Computed values

HSE run on WMoS3Te, sheet (remark: doubtful) finished: electron affinity = 4.3 eV
PBE0@PBE run on pyrite-type CdSe2, (001) slab, d_slab = 6.7 Å finished: electron affinity = 3.7 eV
PW91 run on GeO4Sn (Cmmm), (010) slab, d_slab = 13.3 Å finished: electron affinity = 6.7 eV
HSEsol run on β-BeO, (001) slab, d_slab = 9.4 Å finished: electron affinity = 1.3 eV; vs experimental value: BeO (P63mc): electron affinity 1.5 eV
r2SCAN+D3(BJ) run on Ga2TeSe (Cm), sheet, 3 layers (remark: doubtful) finished: electron affinity = 4.0 eV
GGA-PBEsol run on Ag2BaSe4Ti (I222), (001) slab, d_slab = 4.2 Å finished: electron affinity = 4.0 eV
GGA-PBEsol run on Al3GaPSb3 (Cm), (010) slab, d_slab = 10.6 Å finished: electron affinity = 4.4 eV
HSE06@PBE run on MgO2Zn (P3m1), (11-20) slab, d_slab = 4.9 Å finished: electron affinity = 3.3 eV
LAK run on tetragonal AgInSe2, (110) slab, d_slab = 8.6 Å finished: electron affinity = 4.3 eV
DFT-LDA run on Mg3Zn2O5 (C2/m), (100) surface, 12.8 Å film finished: electron affinity = 4.2 eV
HSE06@PBE run on ZB AsGa, (110) slab, d_slab = 14.3 Å finished: electron affinity = 3.9 eV; vs experimental value: electron affinity 4.07 eV (single crystal, (110) face, photoelectric threshold minus gap)
PBEsol+D3(BJ) run on Al2SSe (P3m1), two-dimensional crystal, 1 monolayer finished: electron affinity = 4.1 eV